Computed values

We ran dielectric-dependent range-separated hybrid r²SCAN on the Nb_Mo defect in freestanding single-layer 2H-MoS2 at −2% biaxial strain (remark: such values missed their lab check) and found that its (0/-1) acceptor level above the valence band is 0.91 eV, its (0/-1) acceptor level below the conduction band is 2.11 eV and its ε(0/-1) vs. vacuum is -5.67 eV.
When N on O's site in amorphous InGaZnO4 (at an O site originally bonded to Ga at 1.92 Å, Zn at 2.00 Å, Ga at 2.11 Å, In at 2.25 Å) is calculated with hybrid DFT (HSE06) (remark: a learned potential made the glass; not checked against measurements, and a related check on crystals missed; one site in one model), the (+1/-1) transition level above the valence band is 1.41 eV.
We ran hybrid DFT (HSE06) on interstitial Cu in rutile TiO2 in P42/mnm (remark: a lower state may be missing; less sure for a partly filled d or f shell; the host's gap is unsure; this method missed its lab check) and found that its (+3/+2) triple donor level above the valence band is 0.86 eV, its (+3/+2) triple donor level below the conduction band is 2.55 eV, its (+2/+1) double donor level above the valence band is 2.65 eV, its (+2/+1) double donor level below the conduction band is 0.76 eV, its (+1/0) donor level above the valence band is 3.21 eV and its (+1/0) donor level below the conduction band is 0.20 eV.
We ran DFT (r2SCAN) on interstitial oxygen in amorphous indium gallium zinc oxide (In:Ga:Zn = 2:3:1) (site whose relaxed q = 0 state is a peroxy group, bonds in Å: first O to Ga 1.94 and In 2.12, second O to Ga 2.00 and In 2.61) (remark: a learned potential made the glass; not checked against measurements, and a related check on crystals missed; one site in one model; includes a lasting rearrangement of the glass) and found that its (0/-2) transition level above the valence band is 0.15 eV.
When Cu in an interstitial position in rutile SnO2 is calculated with r²SCAN with HSE06 band edges (remark: a lower state may be missing; less sure for a partly filled d or f shell; an unsure finite-size correction; the carriers may be the host's own; a charge may not be stable; the host's gap may be too narrow), the (+3/+2) triple donor level above the valence band is 0.32 eV and the (+3/+2) triple donor level below the conduction band is 2.53 eV.
When W on the Al site in GaAl7N8 in Cm (chemically ordered alloy, 4b site, 4 N neighbors, mean bond length 1.89 Å) is calculated with r²SCAN with HSE06 band edges (remark: spin-orbit coupling matters here, and is left out; less sure for a partly filled d or f shell; an unsure finite-size correction; the host's gap may be too narrow), the (+3/+2) triple donor level above the valence band is 1.70 eV and the (+3/+2) triple donor level below the conduction band is 3.53 eV.
When antimony substituting for germanium in a free-standing black-phosphorus-like puckered GeSe monolayer is calculated with rev-vdW-DF2 (remark: one charge is never the lowest in HSE06 (negative U); such values missed their lab check), the (+1/0) donor level above the valence band is 0.61 eV, the (+1/0) donor level below the conduction band is 0.58 eV, the ε(+1/0) vs. vacuum is -4.10 eV, the (0/-1) acceptor level above the valence band is 0.84 eV, the (0/-1) acceptor level below the conduction band is 0.35 eV and the ε(0/-1) vs. vacuum is -3.87 eV.
When As in an interstitial position in zinc-blende ZnSe is calculated with G0W0@r²SCAN + r²SCAN relaxation energies (remark: a lower state may be missing; the guest may have taken a host atom's site; a charge may not be stable; an unsure finite-size correction; the host's gap may be too narrow; not converged with the cell's size; not checked against measurements), the (+3/+2) triple donor level above the valence band is 0.54 eV.
When the F–H complex (F_{O}–H_{i}) in zircon-type HfSiO4 (charge-state-specific ground-state geometry) is calculated with DD-r²SCAN (remark: the pair may not be bound; not checked against measurements), the (+2/0) transition level above the valence band is 4.71 eV, the rate of change with pressure of E_T − E_V for the (+2/0) level is -4 meV/GPa and the pressure coefficient of E_C − ε(+2/0) is 28 meV/GPa.
When In on Si's site in β-Si3N4 in P63/m is calculated with r²SCAN with HSE06 band edges + a polaron self-interaction correction (remark: the host's gap may be too narrow; this method missed its lab check), the (0/-1) acceptor level above the valence band is 1.04 eV and the (0/-1) acceptor level below the conduction band is 4.73 eV.
We ran r²SCAN with HSE06 band edges on Ir on the Si site in 3C-SiC in F-43m (remark: spin-orbit coupling matters here, and is left out; less sure for a partly filled d or f shell) and found that its (+1/0) donor level above the valence band is 2.00 eV and its (+1/0) donor level below the conduction band is 0.22 eV.
When Na on the Al site in sapphire (Al2O3) (charge-state-specific ground-state geometry) is calculated with hybrid DFT (HSE06) (remark: not checked against measurements), the (-1/-2) double acceptor level above the valence band is 1.53 eV, the rate of change with pressure of E_T − E_V for the (-1/-2) level is 3 meV/GPa and the pressure coefficient of E_C − ε(-1/-2) is 48 meV/GPa.